According to r2SCAN+D3(BJ)-ATM, a B-phase VO2(001) slab (6.2 Å film) has a magnetic moment of 0.33 Bohr magnetons per atom.
According to vdW-DF-C09, a 2D sheet of Ga3Se2S (Cm) (1 layer) (remark: doubtful) has an EA of 3.75 eV.
According to DFT-PBE, neutral Va_Pb (site 4 of 4) in Pb7S6Se (C2/m) (28-atom cell) has an avg. 1NN radial relaxation around the defect (+ outward, − inward) of 0.153 angstrom and a maximum atomic displacement in the host lattice of 0.183 angstrom.
At the WC level, a HfSi(10-10) slab (P63/mmc) (12.9 Å film) shows a work function φ of 4.55 eV.